First-principles data

| crystal | space group | theory | remark | heat of formation [eV atom⁻¹] |
|---|---|---|---|---|
| La₂NiPdMn₂Ge₄ | C222, no. 21 | r2SCAN | - | -0.74 |
| ZnCd2O3 | Cc | LDA | doubtful: it includes the strain energy of another functional's geometry | -1.25 |
| ordered CaMgSi₀.₅Ge₀.₅ | Pmc2₁, no. 26 | MACE-MPA-0 (machine-learned potential) | - | -0.51 |
| La4InAgS8 | F-43m | HSE06 | - | -1.78 |